[r2SCAN-D4//ωB97X-D3(BJ)] gaseous Ge(CH2tBu)Cl3, name: trichloro(neopentyl)germane (remark: not checked against measurements): VIE = 9.96 eV, adiabatic EA = 1.39 eV, VDE (anion) = 3.05 eV
[CCSD(T)//ωB97X-D3(BJ)] gaseous MgMeCl, name: chloro(methyl)magnesium (remark: not checked against measurements): VIE = 9.98 eV, adiabatic ionization potential = 9.25 eV, adiabatic EA = 0.49 eV, VDE (anion) = 1.09 eV
[r2SCAN-D4//ωB97X-D3(BJ)] gaseous HfCp2, name: bis(cyclopentadienyl)hafnium (remark: not checked against measurements; a ground state's spin is unsure): VIE = 5.61 eV, adiabatic ionization potential = 5.39 eV, vertical electron affinity = 0.29 eV
[r2SCAN-D4//ωB97X-D3(BJ)] gaseous Zr(tBu)Cl3, name: (tert-butyl)trichlorozirconium (remark: not checked against measurements): VIE = 8.58 eV, adiabatic ionization potential = 7.84 eV, vertical electron affinity = 0.52 eV, adiabatic EA = 1.10 eV, VDE (anion) = 1.59 eV
[r2SCAN-D4//ωB97X-D3(BJ)] gaseous Zn(OiPr)2, name: diisopropoxozinc (remark: not checked against measurements): VIE = 8.70 eV, adiabatic ionization potential = 8.48 eV, adiabatic EA = 0.51 eV, VDE (anion) = 1.86 eV
[CCSD(T)//ωB97X-D3(BJ)] gaseous AlCpH2, name: (cyclopentadienyl)dihydridoaluminium (remark: not checked against measurements): VIE = 8.61 eV, adiabatic ionization potential = 8.32 eV
[B2GP-PLYP-D3(BJ)//ωB97X-D3(BJ)] gaseous SnHEt2, name: diethylhydridotin (remark: not checked against measurements): VIE = 7.27 eV, adiabatic ionization potential = 6.47 eV, vertical electron affinity = 1.01 eV, adiabatic EA = 1.63 eV, VDE (anion) = 2.02 eV
[ωB97M-V//ωB97X-D3(BJ)] gaseous TaF, name: tantalum monofluoride (remark: not checked against measurements; includes a large, rough spin-orbit shift): VIE = 7.79 eV, adiabatic ionization potential = 7.74 eV, vertical electron affinity = 0.47 eV, adiabatic EA = 0.55 eV, VDE (anion) = 0.65 eV
[r2SCAN-D4//ωB97X-D3(BJ)] gaseous SiH2(NiPr2), name: (diisopropylamido)dihydridosilicon (remark: not checked against measurements): VIE = 6.75 eV, adiabatic ionization potential = 6.12 eV, vertical electron affinity = 0.20 eV, adiabatic EA = 0.96 eV, VDE (anion) = 1.69 eV
[PBE0-D3(BJ)//ωB97X-D3(BJ)] gaseous Zr(NEtMe)2, name: bis(ethylmethylamido)zirconium (remark: not checked against measurements; a ground state's spin is unsure): VIE = 5.46 eV, adiabatic ionization energy (rearranged cation) = 4.99 eV, vertical electron affinity = 0.23 eV, adiabatic EA = 0.33 eV
[ωB97M-V//ωB97X-D3(BJ)] gaseous FeBr2(CO), name: dibromo(carbonyl)iron (remark: not checked against measurements; unsure, as CCSD(T) disagrees): VIE = 9.65 eV
[r2SCAN-D4//ωB97X-D3(BJ)] gaseous AuF2, name: gold difluoride (remark: not checked against measurements; not a one-electron transition, so may not be a spectrum's first strong band): VIE = 12.00 eV
[PBE0-D3(BJ)//ωB97X-D3(BJ)] gaseous Rh(hfac)(C2H4), name: (ethylene)(hexafluoroacetylacetonato)rhodium (remark: not checked against measurements): VIE = 7.99 eV, adiabatic ionization potential = 7.83 eV, vertical electron affinity = 1.42 eV, adiabatic EA = 1.88 eV, VDE (anion) = 2.30 eV
[PBE0-D3(BJ)//ωB97X-D3(BJ)] gaseous Ru(MeCp)(dmpd), name: (2,4-dimethylpentadienyl)(methylcyclopentadienyl)ruthenium (remark: not checked against measurements): VIE = 6.92 eV, adiabatic ionization potential = 6.48 eV
[ωB97M-V//ωB97X-D3(BJ)] gaseous GeMe, name: methylgermanium (remark: not checked against measurements): VIE = 6.97 eV, adiabatic ionization potential = 6.90 eV, vertical electron affinity = 0.65 eV, adiabatic EA = 0.71 eV, VDE (anion) = 0.76 eV
[r2SCAN-D4//ωB97X-D3(BJ)] gaseous Cu(OEt), name: ethoxocopper (remark: not checked against measurements): VIE = 8.18 eV, adiabatic ionization potential = 8.08 eV, vertical electron affinity = 1.16 eV, adiabatic EA = 1.23 eV, VDE (anion) = 1.38 eV
[ωB97M-V//ωB97X-D3(BJ)] gaseous Ge(tBu)Cl3, name: (tert-butyl)trichlorogermane (remark: not checked against measurements): VIE = 10.35 eV, adiabatic ionization potential = 9.43 eV, adiabatic EA = 1.22 eV, VDE (anion) = 2.90 eV
[B2GP-PLYP-D3(BJ)//ωB97X-D3(BJ)] gaseous RuCl2(NH2), name: amidodichlororuthenium (remark: not checked against measurements; spin-contaminated): VIE = 8.86 eV, adiabatic ionization potential = 8.72 eV
[B2GP-PLYP-D3(BJ)//ωB97X-D3(BJ)] gaseous HfCpBr2, name: dibromo(cyclopentadienyl)hafnium (remark: not checked against measurements): VIE = 6.70 eV, adiabatic ionization potential = 6.64 eV, vertical electron affinity = 0.74 eV
[ωB97M-V//ωB97X-D3(BJ)] gaseous Ge(SiH3), name: (silyl)germanium (remark: not checked against measurements): VIE = 7.56 eV, adiabatic ionization potential = 7.44 eV, vertical electron affinity = 1.43 eV, adiabatic EA = 1.56 eV, VDE (anion) = 1.64 eV
[CCSD(T)//ωB97X-D3(BJ)] gaseous IF4, name: iodine tetrafluoride (remark: not checked against measurements): VIE = 11.30 eV, adiabatic ionization potential = 9.47 eV, vertical electron affinity = 3.43 eV, adiabatic EA = 4.75 eV, VDE (anion) = 5.33 eV
[r2SCAN-D4//ωB97X-D3(BJ)] gaseous In(tBu)3, name: tris(tert-butyl)indium (remark: not checked against measurements): VIE = 7.10 eV, adiabatic ionization potential = 6.44 eV, adiabatic EA = 0.81 eV, VDE (anion) = 1.30 eV
[r2SCAN-D4//ωB97X-D3(BJ)] gaseous C2H5I, name: iodoethane (remark: this method's mean absolute error is over its lab check's limit): VIE = 9.18 eV
[B2GP-PLYP-D3(BJ)//ωB97X-D3(BJ)] gaseous SiMe3(NCO), name: (isocyanato)trimethylsilane (remark: not checked against measurements): VIE = 10.48 eV, adiabatic ionization potential = 9.64 eV
[r2SCAN-D4//ωB97X-D3(BJ)] gaseous MgH(OiPr), name: hydrido(isopropoxo)magnesium (remark: not checked against measurements): VIE = 8.94 eV, adiabatic ionization potential = 8.61 eV, adiabatic EA = 0.41 eV, VDE (anion) = 0.96 eV
[r2SCAN-D4//ωB97X-D3(BJ)] gaseous Ti(SH)3, name: tris(sulfanyl)titanium (remark: not checked against measurements): VIE = 7.85 eV, adiabatic ionization potential = 7.53 eV, vertical electron affinity = 1.24 eV, adiabatic EA = 1.66 eV, VDE (anion) = 2.00 eV
[ωB97M-V//ωB97X-D3(BJ)] gaseous MnF, name: manganese monofluoride (remark: not checked against measurements): VIE = 8.04 eV, adiabatic ionization potential = 7.92 eV, vertical electron affinity = 1.30 eV, adiabatic EA = 1.33 eV, VDE (anion) = 1.37 eV
[r2SCAN-D4//ωB97X-D3(BJ)] gaseous SiHI2, name: diiodosilyl radical (remark: not checked against measurements): VIE = 8.18 eV, vertical electron affinity = 1.69 eV, adiabatic EA = 2.59 eV, VDE (anion) = 3.05 eV
[ωB97M-V//ωB97X-D3(BJ)] gaseous Ga(hfac), name: (hexafluoroacetylacetonato)gallium (remark: not checked against measurements): VIE = 9.93 eV, adiabatic ionization potential = 9.15 eV, vertical electron affinity = 1.20 eV, adiabatic EA = 1.78 eV, VDE (anion) = 2.32 eV
[B2GP-PLYP-D3(BJ)//ωB97X-D3(BJ)] gaseous WH4, name: tungsten tetrahydride (remark: not checked against measurements): VIE = 8.90 eV, adiabatic ionization potential = 8.88 eV, vertical electron affinity = 0.50 eV, adiabatic EA = 0.88 eV, VDE (anion) = 1.32 eV
[B2GP-PLYP-D3(BJ)//ωB97X-D3(BJ)] gaseous WF5, name: tungsten pentafluoride (remark: not checked against measurements): VIE = 9.43 eV, adiabatic ionization potential = 8.99 eV, vertical electron affinity = 1.57 eV, adiabatic EA = 2.27 eV, VDE (anion) = 3.11 eV
[PBE0-D3(BJ)//ωB97X-D3(BJ)] gaseous Ti(NMe2)2, name: bis(dimethylamido)titanium (remark: not checked against measurements): VIE = 5.82 eV, adiabatic ionization potential = 5.73 eV, vertical electron affinity = 0.18 eV, adiabatic EA = 0.25 eV, VDE (anion) = 0.28 eV